## h-MgO, under 8 GPa pressure
DFT (PBEsol) results
relative change in volume ΔV/V0: -5.348 %

## Al2 N3 Sc1 (P3m1), under biaxial strain of +1% in the (0001) plane
DFT (PBEsol) results
average volume per atom: 11.9 Å^3/atom